## Ca2Pd6Si(0001) slab in R-3m, 20.2 Å film
HISS results
computed band gap: 0.00 eV

## ZrTiCu(100) slab in P4/nmm, 7.6 Å film
LDA results
computed band gap: 0.00 eV

## Mg2HgSe2Te in Cmc21
HSE06 results
computed band gap: 2.16 eV

## MgZn3Ge2Si2O12 in P1
HSE06@PBE results
computed band gap: 4.91 eV

## RhInBi in F-43m, (110) surface, 11.4 Å film
HSE06 results
computed band gap: 0.00 eV

## GaIn3Sb2PAs in Pm
PBEsol results
computed band gap: 0.00 eV

## NaLi2CrO4(100) slab in I-42m, 10.0 Å film
HISS results
computed band gap: 3.24 eV

## CsRbSb2S4(100) slab in C2, 7.9 Å film
HSE06 results
computed band gap: 2.79 eV

## CrPdPt2 in P4/mmm
r2SCAN-L results
computed band gap: 0.00 eV

## Nb3WMo2(010) slab in Cm, 4.8 Å film
optB88-vdW results
computed band gap: 0.00 eV

## TaRh3(0001) slab in P63/mmc, 11.0 Å film
PBEsol results
computed band gap: 0.00 eV

## Ru3CoAl4(100) slab in I4/mmm, 4.2 Å film
r2SCAN+rVV10 results
computed band gap: 0.00 eV

## RuCo2Cu(100) slab in I-4m2, 7.0 Å film
rev-vdW-DF2 results
computed band gap: 0.00 eV

## Ge2STe(110) slab in P21/m, 9.9 Å film
HSEsol+SOC results
computed band gap: 1.13 eV

## Cd3ZnS4 in Cm
evGW0@PBEsol results
computed band gap: 2.06 eV

## Y2PdGa(110) slab in Fm-3m, 5.0 Å film
HSE06 results
computed band gap: 0.00 eV